DFT results

Zr3MnO in Pm-3m was studied in SCAN+rVV10, where its formation energy per atom equals -1.21 eV per atom.
MoRh2Cu in I4/mmm was studied in r2SCAN+SOC, where its density of states N(E) averaged over approximately EF ± 0.4 eV equals 0.570 states/eV per atom.
Within DFT (PBEsol), SrMg2Y in P4/mmm is found to have a directionally averaged resistivity–mean free path product of 17.34 10⁻¹⁶ Ω m², a ρλ perpendicular to the c-axis of 14.50 10⁻¹⁶ Ω m², a c-axis resistivity–mean free path product of 28.50 10⁻¹⁶ Ω m² and a polycrystalline Poisson's ratio ν (Hill average) of 0.269.
Within DFT (PBEsol), PdAu2In in P4/mmm is found to have an elastic stiffness constant C13 of 141.5 GPa, an elastic stiffness constant C33 of 181.7 GPa, an elastic stiffness constant C44 of 39.41 GPa, a direction-averaged Drude plasma frequency of 6.524 eV, an intraband plasma frequency ωp (E ∥ ab) of 6.847 eV and an unscreened plasma frequency along c of 5.825 eV.
Within DFT (r2SCAN), TiGe in Pnma (on the lattice of TiSi) is found to have a density of states N(E) averaged over approximately EF ± 0.2 eV of 0.251 states/eV per atom.
Zr2N2O in I4/mmm was studied in PET-MAD-S 1.6 (machine-learned potential), where its volume equals 17.8 Å3/atom.
Within DFT (r2SCAN), InAl3P3Sb in P3m1 is found to have a theoretical bandgap energy of 0.78 eV.
GaAlN2 in P3m1 (+2.4% biaxial strain in the (10-10) plane) was studied in SevenNet-l3i5+D3(BJ) (machine-learned potential), where its volume equals 11.3 Å3/atom.